DFT results

Crystal, System, Method, Remark, Result
process H₂O₂ + Si(OH)₃(SiH₃) → H₂O + Si(OH)₃(OSiH₃) in the aqueous phase, "1 M undissociated species in pure water, implicit solvent only", ωB97M-V/SMD//B3LYP-D4, checked against only a few measurements, ΔG at 25 °C -546.9 kJ mol⁻¹; ΔE_rxn (electronic) -563.2 kJ mol⁻¹
"InGaZnO₄ (amorphous, low density, 4.75 g/cm³)", "defect-free, melt-quenched sample 4", LAK ΔSCF on r2SCAN geometries, such values missed their lab check; a learned potential made the glass, "Δ[EB(O 1s) − EB(In 3d)] (mean binding energies, relative to crystalline In₂O₃) 0.08 eV; change in the mean core-level separation Eb(O 1s) − Eb(Ga 2p) compared with the β-Ga₂O₃ crystal -0.10 eV; Δ[EB(O 1s) − EB(Zn 2p)] (mean binding energies, relative to crystalline ZnO) -0.19 eV"
amorphous InZnO_x (In/Zn = 5/1), "O atom (bonded to 2 In and 1 Zn; 2.75 Å from the defect) at an O vacancy holding two H (charge 0; as two H on metals; the missing O was bonded to 4 In and 1 Zn; nearest metals Zn at 1.7 Å, In at 2.4 Å, In at 2.6 Å, In at 2.7 Å and In at 2.7 Å)", r2SCAN, not checked against measurements; a learned potential made the glass; with the core hole its sign may differ, initial-state chemical shift of the O 1s binding energy from its mean in the defect-free film 0.03 eV; initial-state O 1s core-level binding energy shift relative to the same atom in the defect-free structure 0.11 eV
rutile SnO₂, "Cu substitutional on Sn (Cu_{Sn}), charge-state-specific ground-state geometry", HSE06, the spin is unsure; not checked against measurements, (0/+) CTL above the VBM 0.39 eV; rate of change with pressure of ET − EV for the (+1/0) level -12 meV/GPa; pressure derivative of the (+1/0) level depth below the conduction-band minimum 67 meV/GPa
Cl on O's site in amorphous Ga-Zn oxide (Ga:Zn = 1:5), "at an O site originally bonded to Zn at 1.96 Å, Zn at 2.00 Å, Zn at 2.02 Å, Zn at 2.03 Å, Fermi level at the conduction band minimum, against ½Cl2 and ½O2", r2SCAN, "a learned potential made the glass; not checked against measurements; one site in one model; in a larger cell the conduction band may take its electrons; the ion has left its site, so it's more like an interstitial near a neutral vacancy", "E_form, charge state -1 3.38 eV"
gas-phase dissociation iPr-fmd → CH3CHNCHNCH(CH3)2 + CH3, "parent molecule: the neutral radical of the N,N'-diisopropylformamidinato ligand", ωB97M-V//ωB97X-D3(BJ), not checked against measurements, 0 K bond dissociation energy 1.11 eV
"EtCOOH adsorbed on Si(100)-(2×1), with one H on each dimer atom", "coverage 0.85 per nm², reacted: 1 of its O on 1 Si, 1 of its C on 1 Si, inserted into a surface bond, and in the surface 1 Si-Si bond opened", HSE06-D3//r2SCAN+rVV10, not checked against measurements; other products may be lower, "ΔE_ads, reactive, from the gas phase (exothermic < 0) -0.62 eV"
Hf₀.₅Zr₀.₅O₂ in the tetragonal P42/nmc phase, "+3% biaxial strain relative to the polar phase's (101) plane, lowest-energy orientation for this phase, one Hf₁₆Zr₁₆O₆₄ SQS cell", HSE06 on r2SCAN+rVV10 geometries, "not checked against measurements; the tetragonal cell is distorted, and is tetragonal only on average", theoretical band-gap energy 5.87 eV
amorphous In-Ga-Zn-O (In:Ga:Zn = 3:1:2), "H atom (neighbours In at 1.70 Å (which has 5 O), Ga at 1.88 Å (4 O); nearest O at 2.11 and 2.61 Å) at interstitial H (charge -1; as H on metal; nearest metals In at 1.7 Å, Ga at 1.9 Å, Zn at 2.9 Å, Ga at 3.0 Å and Ga at 3.2 Å)", HSE06 on r2SCAN geometries, "such values missed their lab check, which had only other elements; a learned potential made the glass; usually not the lowest form at this charge", ²H NMR quadrupolar coupling parameter C_Q 0.076 MHz; EFG asymmetry parameter η 0.18
"P42/nmc tetragonal HfO₂, Co on 6.25% of cation sites, compensating O vacancies on 3.12% of O sites", "stress-free, Hf₃₀Co₂O₆₂ SQS supercell, one configuration", HSE06, "not checked against measurements; the tetragonal cell is distorted, and is tetragonal only on average", smallest pseudocubic lattice constant 5.072 Å; median of the three pseudocubic lattice parameters 5.075 Å; maximum pseudocubic lattice parameter 5.154 Å
the Ni adatom on Si-terminated MnP-type NiSi(011), "ideal cut, lowest-energy termination", PBEsol + transition-state theory with r2SCAN vibrations, the same calculation in r2SCAN missed its lab check on pure metals' adatoms, "log10 of the surface-defect hopping diffusivity in cm²/s at 300 °C, transverse to [100] -8.5; log10 of the surface mass-transport diffusivity δD (cm³/s) at 100 °C across [100], stoichiometric crystal -34.8; log10 of the surface mass-transport diffusivity δD (cm³/s) at 300 °C across [100], stoichiometric crystal -26.2; log10 of the surface mass-transport diffusivity δD (cm³/s) at 400 °C across [100], stoichiometric crystal -23.8"
single Pt atom on free-standing graphene with a double vacancy in its 555-777 reconstruction, -, HSE06+rVV10 on r2SCAN+rVV10 geometries, not checked against measurements, cross-layer diffusion barrier starting at the landing site 3.12 eV
reaction CoCp2* → Co(cyclo[CCHCHCHCH])(Cp)* + H* on Al/Co-terminated CoAl(110), -, harmonic transition-state theory on r2SCAN+rVV10//rev-vdW-DF2, the same calculation in rev-vdW-DF2 missed its lab check on barriers; the program warned about an electronic state; the slab's lower magnetic state isn't used, log10 of the forward rate coefficient in s⁻¹ at 200 °C 12.2; log10 of the forward rate coefficient in s⁻¹ at 300 °C 12.4; log10 of the forward rate coefficient in s⁻¹ at 400 °C 12.6
wurtzite AlN doped with 37.5% Sc on the cation sites, "σ = 0, monodomain, single SQS configuration, Al₃₀Sc₁₈N₄₈", PBEsol, -, "piezoelectric stress coefficient e33 2.81 C/m²; piezoelectric stress coefficient e31 -0.79 C/m²; piezoelectric stress coefficient e15 -0.24 C/m²; effective piezoelectric stress coefficient e31,f of a clamped film -3.07 C/m²"
L10 ZnPt, "single-crystalline, (101) top surface, in-plane current with I ⟂ [010], specularity parameter p = 0 at all surfaces", r2SCAN + a Boltzmann size-effect model, not checked against measurements; its bulk resistivity comes from a calculation that missed its lab check, electrical resistivity at T = 295 K for a square cross-section interconnect line with 5 nm width 23.4 uOhm cm; electrical resistivity at T = 295 K for a square cross-section interconnect line with 10 nm width 13.2 uOhm cm; electrical resistivity at T = 295 K for a square cross-section interconnect line with 20 nm width 7.96 uOhm cm
gas-phase reaction CH3CH2CH2CH2CH3 → CH3CH2CH2CH2 + CH3, -, a collision-limit estimate on ωB97M(2)//PBE0-D3(BJ) with Lindemann falloff, not checked against measurements, "log₁₀ kub (s⁻¹), upper bound at T = 300 °C and p(N₂) = 100 Pa -14.9"